Calculated properties

Compound	Case	Method	Remark	Quadrupole coupling C_Q of ⁶⁷Zn [MHz]
InGaZnO4 in a low-density amorphous state at 5.24 g/cm³	Zn atom (bonded to 5 O; to 4 O without the defect; 2.76 Å from the defect) at an O vacancy (charge +2; the missing O was bonded to 1 In, 1 Ga and 1 Zn; nearest metals In at 1.8 Å, Zn at 2.1 Å, Ga at 2.5 Å, Zn at 2.8 Å and Zn at 3.1 Å)	HSE06 on r2SCAN geometries	such values missed their lab check; a learned potential made the glass; includes a lasting rearrangement of the glass	21.5